r2SCAN+rVV10 gives Rb6O2BrCl (space group Cmmm) a field gradient Vzz (O) of -0.58 ×10²¹ V/m², a field gradient's asymmetry (O) of 0.69, a quadrupole coupling size (O) of 0.360 MHz, a highest NQR line (O) of 0.100 MHz, a field gradient Vzz (Br) of 1.63 ×10²¹ V/m² and a field gradient's asymmetry (Br) of 0.57.
r²SCAN predicts that tetragonal ZnCrN<sub>2</sub> (space group I-42d) has a resistivity times mean free path along worst axis of 181 ×10⁻¹⁶ Ω m² and a spin polarisation of current of 100 %.
r²SCAN predicts that D022 TaNi3 (space group I4/mmm) has a bulk modulus of 244 GPa.
r²SCAN predicts that monoclinic CuAgAu<sub>3</sub> (space group C2/m) has a reflectance (450 nm) of 53 %, a reflectance (550 nm) of 65 %, a reflectance (633 nm) of 74 % and a reflectance (650 nm) of 76 %.
r²SCAN gives monoclinic CaMgAuIn (space group C2/m) a states at the Fermi level per eV per atom of its element (Ca 3d) of 0.41, a states at the Fermi level per eV per atom of its element (Au 5d) of 0.051, a states at the Fermi level per eV per atom of its element (In 5s) of 0.051 and a states at the Fermi level per eV per atom of its element (In 5p) of 0.52.
r²SCAN gives CsKNi(CN)4 (space group C2/c) a mean Bader basin volume (Cs) of 39.4 Å³, a mean Bader basin volume (K) of 20.6 Å³, a mean Bader basin volume (Ni) of 13.7 Å³, a mean Bader basin volume (C) of 11.7 Å³ and a mean Bader basin volume (N) of 23.0 Å³.
r2SCAN shifted to the HSE06 gap gives brannerite-type ZnV<sub>2</sub>O<sub>6</sub> a refractive index at long wavelengths of 2.30, an electronic permittivity of 5.31, a refractive index at 589 nm of 2.41, a birefringence at long wavelengths of 0.223, a birefringence at 589 nm of 0.257 and a Abbe number of 17.
r2SCAN+rVV10 gives triclinic C<sub>12</sub>H<sub>32</sub>Cl<sub>2</sub>CuN<sub>4</sub>O<sub>8</sub> (space group P-1) an elastic constant (C45) of -0.2 GPa, an elastic constant (C46) of 0.1 GPa and an elastic constant (C56) of -0.1 GPa.
r2SCAN shifted to the HSE06 gap gives trigonal K<sub>3</sub>MgPu<sub>2</sub>O<sub>9</sub> (space group P-3m1) a computed onset above band gap of 0.22 eV, an onset of direct absorption at 10 per μm of 2.80 eV, a direct absorption at 589 nm of 0.00 per μm and an efficiency of an ideal solar cell 0.5 μm thick by direct absorption of 11.7 %.
r2SCAN+rVV10 shifted to the HSE06 gap predicts that triclinic C<sub>20</sub>H<sub>20</sub>Br<sub>2</sub>CuN<sub>4</sub>O<sub>4</sub> (space group P-1) has an onset of direct absorption at 1 per μm of 3.17 eV, a computed onset above band gap of 0.01 eV, an onset of direct absorption at 10 per μm of 4.58 eV, a direct absorption at 589 nm of 0.00 per μm and an efficiency of an ideal solar cell 0.5 μm thick by direct absorption of 0.5 %.
r²SCAN gives monoclinic YAu<sub>5</sub> (space group Cm) a unscreened plasma energy of free electrons of 3.71 eV, a least unscreened plasma energy over polarisations of 3.58 eV, a plasmonic quality −ε1/ε2 at 633 nm of 0.07, a sunlight absorbed by an opaque piece of 38 %, a daylight through a 10 nm film of 24 % and a width of hyperbolic range of 0.00 eV.
r²SCAN gives tetragonal WFeNi<sub>2</sub> (space group I-4m2) a permittivity at 633 nm (ε1) of 14 and a permittivity at 633 nm (ε2) of 30.
r2SCAN with spin–orbit coupling predicts that Na5FeCl8 (space group Cmmm) has a magnetic anisotropy constant of 0.051 MJ/m³ and a magnetic anisotropy energy of 0.11 meV per magnetic atom.
HSE gives monoclinic CoSnAs (space group P2<sub>1</sub>/c) a computed band gap of 0.00 eV.
r²SCAN gives Y5CoIn2 (space group Pbam) a nearest neighbours (Y–Co) of 2.83 Å and a nearest neighbours (Y–In) of 3.14 Å.
r2SCAN+U predicts that monoclinic Rb<sub>2</sub>KPuF<sub>6</sub> (space group P2<sub>1</sub>/c) has a sizes of spin moments (with spin-orbit coupling, Pu) of 4.22 μB and a net spin moment (with spin-orbit coupling) of 4.86 μB per formula unit.
r2SCAN+U gives triclinic Mg<sub>3</sub>Fe<sub>2</sub>O<sub>5</sub> (space group P-1) an electron effective mass of 0.40 electron masses.
r2SCAN+U gives trigonal MgMnSbO<sub>6</sub> (space group P-31c) a field gradient Vzz (Mg) of 0.21 ×10²¹ V/m², a field gradient's asymmetry (Mg) of 0.00, a quadrupole coupling size (Mg) of 1.02 MHz, a highest NQR line (Mg) of 0.307 MHz, a field gradient Vzz (Mn) of 1.20 ×10²¹ V/m² and a field gradient's asymmetry (Mn) of 0.00.
r²SCAN predicts that Lu4Ru7Ge6 (space group Im-3m) has a permittivity at 633 nm (ε1) of 4.7 and a permittivity at 633 nm (ε2) of 25.
r²SCAN gives cubic BaIrP (space group P2<sub>1</sub>3) an electrons per atom (filled shells, Ba 5p) of 6.0, a band centre from the Fermi level (filled shells, Ba 5p) of -13.33 eV, an electrons per atom (filled shells, Ir 5d) of 8.3, a band centre from the Fermi level (filled shells, Ir 5d) of -2.56 eV, an electrons per atom (filled shells, P 3p) of 3.9 and a band centre from the Fermi level (filled shells, P 3p) of -3.92 eV.
r²SCAN predicts that cubic YRu<sub>2</sub> (space group Fd-3m) has a mean Bader basin volume (Y) of 14.3 Å³ and a mean Bader basin volume (Ru) of 19.4 Å³.
r2SCAN+U predicts that monoclinic Rb<sub>2</sub>GaNpBr<sub>6</sub> (space group P2<sub>1</sub>/c) has a field gradient Vzz (Rb) of -1.42 ×10²¹ V/m², a field gradient's asymmetry (Rb) of 0.29, a quadrupole coupling size (Rb) of 4.57 MHz, a highest NQR line (Rb) of 2.32 MHz, a field gradient Vzz (Ga) of 0.61 ×10²¹ V/m² and a field gradient's asymmetry (Ga) of 0.85.
r²SCAN gives Sc4ZrNi2Bi (space group I4/mcm) a field gradient Vzz (Sc) of 1.12 ×10²¹ V/m², a field gradient's asymmetry (Sc) of 0.88, a quadrupole coupling size (Sc) of 5.98 MHz, a highest NQR line (Sc) of 1.17 MHz, a field gradient Vzz (Zr) of 10.5 ×10²¹ V/m² and a field gradient's asymmetry (Zr) of 0.00.
r²SCAN predicts that orthorhombic Ba<sub>8</sub>In<sub>2</sub>Sn (space group Immm) has a net spin moment (with spin-orbit coupling) of 1.48 μB per formula unit.